{"formula": "Ge5Si", "sg": "P3m1, no. 156", "xc": "Tersoff (force field)", "remark": "without LO-TO splitting", "highest-frequency Γ mode without LO–TO splitting [cm⁻¹]": 425}
{"formula": "Sn2CuAg", "sg": "P-6m2, no. 187", "xc": "PET-OMat-S (machine-learned potential)", "remark": "without LO-TO splitting", "highest-frequency Γ mode without LO–TO splitting [cm⁻¹]": 200}
{"formula": "Ba2ZrTiO6", "sg": "P4mm", "case": "-1% uniaxial strain along [100]", "xc": "PET-MAD-S 1.6 (machine-learned potential)", "remark": "without LO-TO splitting", "highest-frequency Γ mode without LO–TO splitting [cm⁻¹]": 751}
{"formula": "GeSiO4", "sg": "Cmmm", "xc": "optB88-vdW", "remark": "without LO-TO splitting", "highest-frequency Γ mode without LO–TO splitting [cm⁻¹]": 854}